Computed values

compound, space group, functional, remark, result
Al3CoHf, Pnma, r²SCAN, -, average volume per atom 15.6 A^3/atom
LiScSe2, R-3m, r2SCAN shifted to the HSE06 gap, -, long-wavelength refractive index 2.59; optical dielectric constant 6.70; real refractive index (589 nm) 2.82; Δn(λ → ∞) 0.177; birefringence at 589 nm 0.273; direct absorption onset at α = 1 μm⁻¹ 3.00 eV
InMnSe3Ti, P21/m, r²SCAN, -, Vzz at the Mn nucleus 3.75 ×10²¹ V/m²; ηQ(Mn) 0.59; magnitude of the Mn quadrupole coupling constant 29.9 MHz; Mn NQR frequency ν_NQR (highest line) 8.47 MHz; Vzz at the In nucleus -2.77 ×10²¹ V/m²; ηQ(In) 0.71
CdV3O7, Pnma, r2SCAN+U, -, spin splitting between the valence band edges 1.92 eV; energy separation between the spin-up and spin-down conduction band minima 0.63 eV
KO2Yb, P63/mmc, r²SCAN, -, effective mass of electrons 15.00 m₀
Al4Li9, C2/m, r²SCAN, -, 3p orbital population per Al atom (occupied states) 2.9; occupied Al 3p band centre relative to EF -1.84 eV
PdAu4Zn, C2/m, r²SCAN, -, 4d-projected local density of states at the Fermi level per eV per palladium atom 0.33; 5d-projected local density of states at the Fermi level per eV per gold atom 0.093; 3d-projected local density of states at the Fermi level per eV per zinc atom 0.005
PdGa3, Cmcm, r²SCAN, -, imaginary part of the interband dielectric function at 3 eV 16; imaginary part of the interband dielectric function at 5 eV 6.6
Er11In6Si4, I4/mmm, r²SCAN, -, formation energy from the elements -0.72 eV per atom
BCuF5, P4/n, r²SCAN, -, calculated min. direct gap 1.47 eV
Ge2IrPt, Pmn21, r²SCAN, -, 4p orbital population per Ge atom (occupied states) 2.7; occupied Ge 4p band centre relative to EF -4.51 eV
CuPtTe4, P2/m, r2SCAN+rVV10, "metallic, and in good metals electrons carry most of the heat", Pugh's ductility index (B/G) 1.71; longitudinal sound velocity 3.25 km/s; vt 1.86 km/s; mean sound speed 2.07 km/s; Debye temperature θD 213 K; minimum lattice thermal conductivity 0.46 W/(m K)